Sr2Ca2AsBiO (space group I4mm), +3% biaxial strain in the (110) plane by PBEsol+D3(BJ) => effective mass of electrons 0.19 mₑ
RhAuRb2F6 (space group Fm-3m) by DFT-PBEsol => effective mass of electrons 0.67 mₑ
HgCsN3O6 (space group R3), biaxially strained by -4.5% in the (0001) plane, cell otherwise fixed by DFT (r2SCAN) (remark: doubtful: two programs disagree under PBEsol) => effective mass of electrons 0.69 mₑ
GeSi7 (space group Cm), (010) plane strained biaxially by -1.6% by DFT (r2SCAN) => effective mass of electrons 0.28 mₑ
CaAu2GeS2Se2 (space group C2) by vdW-DF-cx => effective mass of electrons 0.31 mₑ
HfAu3NaTe4 (space group P-43m) by rMS-RPBEl => effective mass of electrons 0.12 mₑ
PbRhZrLi (space group F-43m) by TASK => effective mass of electrons 2.20 mₑ
Cu3POSe3 (space group Cm) by DFT-PBEsol (remark: doubtful: the gap is so narrow that the bands may be inverted) => effective mass of electrons 0.21 mₑ
BiNa2LaS4 (space group P-1), under uniaxial strain of -2% in the [001] direction by DFT-PBEsol => effective mass of electrons 0.89 mₑ
WMn3O6 (space group R-3), uniaxial ε_[11-20] = -1.5%, ε⊥ = 0 by DFT-PBEsol (remark: not the ground state; doubtful: the gap is so narrow that the bands may be inverted) => effective mass of electrons 1.67 mₑ
Be2Si2P3Sb (space group C2) by sX-LDA => effective mass of electrons 0.28 mₑ
Ga2PdBr4Cl2 (space group I4/mmm) by DFT (r2SCAN) => effective mass of electrons 0.41 mₑ